Task: estimate the PW91 result for trigonal InGaAlP3 (space group No. 156).
Answer: calculated direct gap Eg,dir 0.951 eV

Task: estimate the LDA result for monoclinic Sc2AlGaN4 (space group No. 8).
Answer: calculated direct gap Eg,dir 1.399 eV